{"formula": "NbMo₅Ir₂", "sg": "P4̄m2", "case": "neutral Mo vacancy (site 2 of 2), 32-atom host supercell, chemical potentials taken from the elemental phases", "xc": "DFT-PBEsol", "defect formation energy [eV]": 1.90}
{"formula": "ordered PdSe₀.₅S₁.₅", "sg": "P2₁", "xc": "rVV10", "density of states within about 0.4 eV of the Fermi level [states/eV per atom]": 0.223}